First-principles data

TPSS run on In4Al2As3Sb3 (space group P1) finished: calculated energy of the lowest unoccupied state relative to the highest occupied state = 0.000 eV
WC run on ScOs₂ (space group No. 194), substitutional hafnium on the scandium site, 1 of 12 replaced finished: electronic density of states near the Fermi level (within about 0.4 eV) = 0.908 states/eV per atom
PBE+D3 run on InGa₃Se₄ (space group No. 156), substitutional chlorine on the selenium site (site 3 of 4), 1 of 16 replaced (remark: doubtful: it includes the strain energy of another functional's geometry) finished: substitution energy E_sub = 0.57 eV
GGA-PBEsol run on Ni2PAs (space group P-6m2), (11-20) surface, 7.0 Å film finished: mean nearest-neighbor separation = 2.246 Å, z_max − z_min of the slab's atomic positions = 5.591 Å, shortest interatomic distance = 2.176 Å
LDA run on Ge₂STe (space group No. 26) finished: average volume per atom = 22.9 Å^3/atom
r²SCAN run on B19 WIr (100), 6.7 Å thick finished: mean nearest-neighbor separation = 2.664 Å, z_max − z_min of the slab's atomic positions = 4.356 Å, shortest interatomic distance = 2.653 Å
MS2 run on LiAlO2 (space group Pna21), Zn substituting for Li, 1 in 8 finished: calculated maximum gap around the Fermi energy = 4.401 eV, calculated energy of the lowest unoccupied state relative to the highest occupied state = 0.000 eV
PET-OMAD-S+D3(BJ) (machine-learned potential) run on WSSe, neutral sulfur vacancy in a sheet, vs. pure elements, 36 atoms/cell finished: E_form = 3.61 eV